DFT results

r2SCAN+rVV10 predicts that one Y adatom on H-terminated Ru(0001) with H in every fcc hollow (remark: the adatom is metastable, as it's lower once it enters or rearranges the surface) has a distance to the nearest Ru atom (at its lowest site) of 2.67 Å, a height above the clean surface's outermost atom (at its lowest site) of 1.15 Å, a Bader charge (at its lowest site) of 1.52 e and a magnitude of its Hirshfeld spin moment (at its lowest site) of 0.00 μB.